Simulation summary

compound & space group & system & theory & remark & slope of the migration barrier with tensile biaxial strain in the (001) plane [meV/%] & slope of the migration barrier with tensile strain under uniaxial stress along [100] (minimum over orientations) [meV/%] & slope of the migration barrier with tensile strain under uniaxial stress along [100] (maximum over orientations) [meV/%] \\
\hline
wurtzite BeO & P6$_3$mc & diffusion of beryllium-site nickel via beryllium vacancies, path: the lowest for long-range travel within one plane, charge -2 & r²SCAN & a rival form or path lies close; the supercell may bias an open shell's anisotropy; not checked against measurements & -135 & -118 & 24 \\